Computed values

## rhombohedral CdAlSbSe (R3m), evaluated at temperature T = 300 K
r2SCAN+rVV10 results
κ_lat (a axis): 9.4 W/(m K)
lattice contribution to the b-axis thermal conductivity: 9.4 W/(m K)
κph ∥ c: 7.7 W/(m K)

## monoclinic TlCuPO₄ (C2/c), evaluated at temperature T = 600 K
DFT (r2SCAN) results
κ_lat (a axis): 0.72 W/(m K)
lattice contribution to the b-axis thermal conductivity: 1.0 W/(m K)
κph ∥ c: 0.55 W/(m K)

## monoclinic Ag₂B₂SeS₃ (C2), evaluated at temperature T = 600 K
DFT (r2SCAN) results
κ_lat (a axis): 0.90 W/(m K)
lattice contribution to the b-axis thermal conductivity: 0.94 W/(m K)
κph ∥ c: 0.89 W/(m K)

## KBiW2O8 (C2/c), at 600 K
DFT (r2SCAN) results
κph: 1.1 W/(m K)
isotopically pure κph: 1.1 W/(m K)
phonon thermal conductivity κph in grains of size 100 nm: 1.1 W/(m K)
lattice thermal diffusivity αL: 0.40 mm²/s
constant-volume volumetric heat capacity ρc_v: 2.77 MJ/(m³ K)
mode-heat-capacity-weighted average anharmonic linewidth as a percentage of frequency: 7.3

## TiSi2O6 (C2/c), at 300 K
DFT (r2SCAN) results
κph: 10 W/(m K)
isotopically pure κph: 11 W/(m K)
phonon thermal conductivity κph in grains of size 100 nm: 7.2 W/(m K)
lattice thermal diffusivity αL: 4.7 mm²/s
constant-volume volumetric heat capacity ρc_v: 2.24 MJ/(m³ K)
mode-heat-capacity-weighted average anharmonic linewidth as a percentage of frequency: 1.2

## ZnGeF6 (R-3), at 300 K
DFT (r2SCAN) results
κph: 5.7 W/(m K)
isotopically pure κph: 5.7 W/(m K)
phonon thermal conductivity κph in grains of size 100 nm: 4.3 W/(m K)
lattice thermal diffusivity αL: 2.0 mm²/s
constant-volume volumetric heat capacity ρc_v: 2.84 MJ/(m³ K)
mode-heat-capacity-weighted average anharmonic linewidth as a percentage of frequency: 2.9

## MoTeSe (R3m), at 600 K
r2SCAN+rVV10 results
κ_lat (a axis): 16 W/(m K)
lattice contribution to the b-axis thermal conductivity: 16 W/(m K)
κph ∥ c: 1.1 W/(m K)

## cation-ordered orthorhombic ZnTiN₂, evaluated at temperature T = 600 K
DFT (r2SCAN) results
κ_lat (a axis): 11 W/(m K)
lattice contribution to the b-axis thermal conductivity: 11 W/(m K)
κph ∥ c: 11 W/(m K)